Calculated properties

According to r2SCAN meta-GGA, Ni5AlP2 in Immm has a width of the hyperbolic region of 0.00 eV and an avg. Im ε_inter for λ from 800 to 2500 nm of 38.

At the r2SCAN meta-GGA level, Nb7S8 in No. 156 shows a formation energy of -1.17 eV per atom.

At the r2SCAN meta-GGA level, ZrNiZn2 in Cmcm shows an unscreened plasma frequency of 3.98 eV, a v_F,rms of 3.95 ×10⁵ m/s, a product of resistivity and mean free path of 13.1 ×10⁻¹⁶ Ω m², a lowest plasma frequency ω_p of 3.80 eV, a largest intraband plasma frequency of 4.26 eV and a product of resistivity and electron mean free path along the most favourable axis of 12.1 ×10⁻¹⁶ Ω m².

According to r2SCAN meta-GGA, NiTiH3 in No. 63 has a number of electrons in occupied 3d states per Ti atom of 3.0, a Ti 3d-band center vs. E_F (occupied states) of -2.86 eV, a number of electrons in occupied 3d states per Ni atom of 8.9, a Ni 3d-band center vs. E_F (occupied states) of -2.41 eV, a number of electrons in occupied 1s states per H atom of 1.2 and a H 1s-band center vs. E_F (occupied states) of -6.94 eV.

At the HSE06 hybrid DFT level, URb3F8 in No. 139 shows a computed minimum direct energy gap of 3.40 eV.

At the r2SCAN meta-GGA level, Hf5N4 in No. 166 shows a CIE 1976 lightness of 86, an a* value of 0.00, a CIE 1976 b* coordinate of 7 and a CIELAB chroma of 7.

According to r2SCAN meta-GGA, Sn3Gd5O in No. 193 has an average QTAIM atomic volume of Gd of 19.6 Å3, an average QTAIM atomic volume of Sn of 37.9 Å3 and an average QTAIM atomic volume of O of 14.3 Å3.

According to r2SCAN meta-GGA, CePtGe2 in Immm has a formation energy of -0.96 eV per atom.

At the r2SCAN meta-GGA level, Ga2CuTi6 in No. 189 shows a volume of 16.2 A^3/atom.

At the r2SCAN+rVV10 level, Cu5SeS2 in No. 139 shows a ρ × λ (worst axis) of 57.5 ×10⁻¹⁶ Ω m².

According to r2SCAN+rVV10, K3CsO2 in No. 224 has a CBM effective mass of 0.41 m0.

At the r2SCAN meta-GGA level, CaCo4Ga8 in I4/mmm shows a mean Bader charge on calcium atoms of 1.34 e, a mean Bader charge on cobalt atoms of -0.31 e and a mean Bader charge on gallium atoms of -0.01 e.